Formula; System; Functional; Remark; Result
clean GaAs (110) facet; "reaction NH3(g) → NH2* + H* (dissociative adsorption; NH2 goes to the Ga atom and H to the As atom) at two bonded surface atoms (bare Ga and bare As), A = 1.35 nm² per surface cell"; r2SCAN+rVV10; -; "d(N–Ga) at the TS (bond formed) 1.93 angstrom; d(H–As) at the TS (bond formed) 1.64 angstrom; R(N-H) in the transition-state geometry, bond broken 1.72 angstrom; lower bound on ν‡ (imaginary mode, absolute value) 969 cm⁻¹"
the reaction Co(tmeda)Cl2(g) + 2/7 O2(g) → Co(s) + 6/7 tmeda(g) + 2/7 HCN(g) + 4/7 CO(g) + 2 HCl(g); tmeda: tetramethylethylenediamine; r2SCAN+rVV10//rev-vdW-DF2; this method missed its lab check, putting depositions too far uphill; "ΔEel for the reaction 1.91 eV; reaction free energy at 200 °C with each gas at 1 bar -0.09 eV; reaction free energy at 300 °C with each gas at 1 bar -0.43 eV; reaction free energy at 400 °C with each gas at 1 bar -0.78 eV"